Calculated properties

PmPt2B2C in P4/mmm by DFT (r2SCAN) (remark: 4f moments left out) => magnetic moment 0.0 μ_B/atom
B$_{2}$F$_{4}$ (diboron tetrafluoride) in P2$_{1}$/c by HSE06+D3 => magnetic moment 0.0 μ_B/atom